At the r2SCAN+rVV10 level, Al2 Ni5 Zn1 (Cmmm) (remark: doubtful: it includes the strain energy of another functional's geometry) shows a ΔH$_{f}$ of -0.47 eV/atom.
According to r2SCAN+D3(BJ), Hf1 Mo1 Se4 (Cm) has a ΔH$_{f}$ of -0.94 eV/atom.